low-density a-InGaZnO₄ (ρ = 5.24 g/cm³), Zn atom (bonded to 4 O; 3.95 Å from the defect) at an O vacancy holding two H (charge 0; as two H on metals; the missing O was bonded to 2 Ga and 2 Zn; nearest metals Ga at 1.8 Å, Zn at 2.1 Å, Ga at 2.7 Å, Zn at 2.7 Å and Zn at 3.6 Å); DFT-r2SCAN (remark: such values missed their lab check; a learned potential made the glass; includes a lasting rearrangement of the glass); quadrupole coupling C_Q of ⁶⁷Zn: -23.6 MHz; field-gradient asymmetry η: 0.86